the Fe-Pt-Cu compound FePt2Cu [P4/mmm, No. 123] was studied in the RPA on a reaction (on r2SCAN's orbitals), where its energy given off on taking up solid S by the RPA equals 0.65 eV per S atom.
Within the RPA on a reaction (on r2SCAN's orbitals), Pd6GeSb2 [P-62m, No. 189] (reaction: uptake_S) is found to have an energy given off on taking up solid S by the RPA of 0.34 eV per S atom.
Within the RPA on a reaction (on r2SCAN's orbitals), Pd6Sn2Ge [P-62m] (reaction: uptake_S) is found to have an energy given off on taking up solid S by the RPA of 0.29 eV per S atom.